DFT results

## CaYLi2Sn2 (P-3m1)
PET-MAD-S 1.6 (machine-learned potential) results
minimum optical phonon frequency ω$_{min}$ at the Γ point (imaginary modes negative): 78.65 cm⁻¹

## scandium tin nitride (ScSnN$_{2}$) (#123)
DFT (LDA) results
calculated electronic band gap: 0.00 eV